Q: What does optB86b-vdW on r²SCAN geometries give for solute Mn atoms in WC (P$\bar{6}$m2) (rich limits set by the pure elements or spontaneous vacancies, ignoring other compounds) (remark: the same calculation in r2SCAN missed its lab check)?
A: The activation energy for W-vacancy-mediated diffusion at equilibrium under W-rich conditions, referenced to the most stable site is 10.27 eV, the equilibrium activation energy for diffusion by the C vacancy mechanism, relative to its most stable site (W-rich limit) is 8.69 eV, the equilibrium activation energy for diffusion by the W vacancy mechanism, relative to its most stable site (C-rich limit) is 9.78 eV and the activation energy for C-vacancy-mediated diffusion at equilibrium under C-rich conditions, referenced to the most stable site is 10.16 eV.